Calculated properties

- tetragonal CoAg2AuIn2 in No. 115: DFT-HSE06 ΔEf 0.24 eV atom⁻¹
- cubic Sm3S4 in No. 220: TM (remark: doubtful: it includes the strain energy of another functional's geometry) ΔEf -2.28 eV atom⁻¹
- CsPbGeO3F in P-6m2: DFT-r2SCAN ΔEf -1.70 eV atom⁻¹
- tetragonal Y4CuZn in No. 123: DFT-PBEsol ΔEf -0.17 eV atom⁻¹
- tetragonal Cu8Ru in No. 139: MACE-MPA-0 (machine-learned potential) ΔEf 0.12 eV atom⁻¹
- tetragonal BaLuCuFeO5 in No. 99: DFT-PBEsol (remark: not the ground state) ΔEf -2.17 eV atom⁻¹
- trigonal Nb6C5N in No. 162: DFT-PBEsol ΔEf -0.69 eV atom⁻¹
- monoclinic Ag4Sn in No. 12: DFT-PBEsol ΔEf -0.03 eV atom⁻¹
- tetragonal CoPt3Al2 in No. 99: MACE-MPA-0 (machine-learned potential) ΔEf -0.66 eV atom⁻¹
- Cu3InO6 in Cmmm: PBEsol+D3(BJ) (remark: doubtful: it includes the strain energy of another functional's geometry) ΔEf -0.70 eV atom⁻¹
- CdZn7O8 in P3m1: DFT-HSE06 ΔEf -1.47 eV atom⁻¹
- LiYbGa in P-6m2: DFT-PBEsol ΔEf -0.29 eV atom⁻¹
- DyTlSe2 in R-3m: MACE-MPA-0 (machine-learned potential) ΔEf -1.40 eV atom⁻¹
- Ga2Si2O7 in C2/m: TPSS ΔEf -2.38 eV atom⁻¹
- cubic BeHg3S4 in No. 215: rSCAN (remark: doubtful: it includes the strain energy of another functional's geometry) ΔEf -0.47 eV atom⁻¹
- hexagonal Mg3RuPd2Ge3 in No. 189: SCAN (remark: doubtful: it includes the strain energy of another functional's geometry) ΔEf -0.55 eV atom⁻¹
- VMnCo6 in P-6m2: DFT-HSE06 (remark: doubtful: it includes the strain energy of another functional's geometry) ΔEf 0.88 eV atom⁻¹
- tetragonal Ni6CoAl in No. 123: SevenNet-l3i5 (machine-learned potential) ΔEf -0.21 eV atom⁻¹
- rhombohedral KSbTe2 in No. 160: WC (remark: doubtful: it includes the strain energy of another functional's geometry) ΔEf -0.49 eV atom⁻¹
- Ag7Mg in Fmmm: r2SCAN+SOC ΔEf -0.06 eV atom⁻¹
- orthorhombic MgNb2O5 in No. 63: MS2 (remark: doubtful: it includes the strain energy of another functional's geometry) ΔEf -2.68 eV atom⁻¹
- hexagonal LaIn2 in No. 191: MACE-MPA-0 (machine-learned potential) ΔEf -0.52 eV atom⁻¹
- monoclinic Ag2HgSnSTe3 in No. 9: DFT-PBEsol ΔEf -0.12 eV atom⁻¹
- Nb3MoN3 in Immm: WC (remark: doubtful: it includes the strain energy of another functional's geometry) ΔEf -1.19 eV atom⁻¹